DFT results

Compound & Symmetry & System & Theory & Specific surface energy [J m⁻²] \\
\hline
tetragonal copper manganese arsenide (111) & - & As termination above Mn & r²SCAN & 0.66 \\
Mg6GaGe2 (001) & Immm & half a layer of Mg2Ga termination above Mg2Ge & r²SCAN & 0.87 \\
LaPdTl & P-62m & (10-10) surface, ending in half a plane of LaPdTl over Tl & r²SCAN & 1.01 \\
Sc6SiTe5 (010) & C2/m & Te termination above Te and 2 Sc & r²SCAN & 0.62 \\
La3CoInS7 (10-10) & P6_3 & half a layer of Co termination above S & r²SCAN & 0.61 \\
A15 Nb3Sb (211) & - & Nb termination above NbSb & r²SCAN & 2.06 \\
SrZn2Ge2 & I4/mmm & (001) surface, ending in half a plane of Sr over Ge & r²SCAN & 0.84 \\
Sc2SbSe (100) & Pnma & Sb (out of SbSe) termination above Sc, Sc, Se (out of SbSe), SbSe, Sc, Sc, Sc, Sc, SbSe and SbSe & r²SCAN & 1.16 \\
V2O(PO4) & I4_1/amd & (101)-oriented surface, half a layer of V termination above O & r²SCAN & 1.81 \\
PdAu4In2 (110) & Cmmm & half a layer of Au termination above AuIn & r²SCAN & 0.87 \\
akimotoite (magnesium metasilicate) & - & (10-11)-oriented surface, O termination above Si & r²SCAN & 1.30 \\
YbPO4 & I41/amd & (100) surface, ending in O over YbPO2 & r²SCAN & 0.76 \\
Ba3Ga4Si2 (20-1) & C2/m & Ga termination above Ba & r²SCAN & 0.86 \\
stillwellite-type lead borophosphate (10-10) & - & O termination above O and PbP & r²SCAN & 0.45 \\
wurtzite mercury(II) selenide (21-30) & P6_3mc & HgSe termination above HgSe & r2SCAN+rVV10 & 0.36 \\
Ca2Fe9O13 & C2/m & (001) surface, ending in half a plane of O over Fe & r²SCAN & 1.34 \\
Sc5As4Se (010) & Immm & Sc5As4Se termination above Sc5As4Se & r²SCAN & 0.69 \\
wolframite-type indium orthovanadate (11-1) & P2/c & 2 O termination above O & r²SCAN & 0.81 \\
FeTaTe3 (20-1) & P2_1/m & Te termination above Ta, Te and Fe & r2SCAN+rVV10 & 0.36 \\
La3VO6 & Cmc21 & (100) surface, ending in half a plane of O over La, half a plane of O and LaVO2 & r2SCAN+U & 1.05 \\
chalcopyrite copper aluminium disulphide (102) & - & CuAlS2 termination above CuAlS2 & r²SCAN & 0.71 \\
Hg(OH)F (mercury hydroxyfluoride) & P2_12_12_1 & (100)-oriented surface, H termination above O, F and 2 Hg & r²SCAN & 0.49 \\
RhF3 (rhodium(III) fluoride) & R-3c & (10-11)-oriented surface, half a layer of Rh termination above F & r²SCAN & 1.29 \\
UOSe & P4/nmm & (113) surface, ending in Se over U & r²SCAN & 0.79 \\